First-principles data

Formula & Space group & System & Method & Remark & Result \\
\hline
CuRhO2 & P63/mmc & at 300 K & r2SCAN & - & lattice thermal conductivity κL 87 W/(m·K); lattice thermal conductivity without isotope scattering 91 W/(m·K); polycrystalline lattice thermal conductivity (100 nm grain size) 35 W/(m·K); lattice thermal diffusivity (D_lat) 33 mm²/s; isochoric heat capacity Cv 2.65 MJ/(m³ K); heat-capacity-weighted anharmonic linewidth (% of frequency) 0.36 \\
orthorhombic MnTiO3 & Cmcm & T/K = 300 & r2SCAN+U & - & lattice thermal conductivity κL 6.2 W/(m·K); lattice thermal conductivity without isotope scattering 6.2 W/(m·K); polycrystalline lattice thermal conductivity (100 nm grain size) 4.2 W/(m·K); lattice thermal diffusivity (D_lat) 3.0 mm²/s; isochoric heat capacity Cv 2.07 MJ/(m³ K); heat-capacity-weighted anharmonic linewidth (% of frequency) 3.8 \\
tetragonal CuMnIn2Te4 & I-42m & T/K = 300 & r2SCAN+rVV10 & metallic, and in good metals electrons carry most of the heat; the lattice part leaves out scattering by electrons, so may be too high & lattice thermal conductivity κL 1.6 W/(m·K); lattice thermal conductivity without isotope scattering 1.6 W/(m·K); polycrystalline lattice thermal conductivity (100 nm grain size) 1.2 W/(m·K); lattice thermal diffusivity (D_lat) 1.3 mm²/s; isochoric heat capacity Cv 1.26 MJ/(m³ K); heat-capacity-weighted anharmonic linewidth (% of frequency) 2.5 \\
monoclinic BaZn(SeO3)2 & P2_1/c & T/K = 300 & r2SCAN & - & phononic part of the thermal conductivity for heat flow along the crystallographic a axis 0.82 W/(m·K); phonon thermal conductivity along b 0.50 W/(m·K); c-axis lattice thermal conductivity 0.76 W/(m·K) \\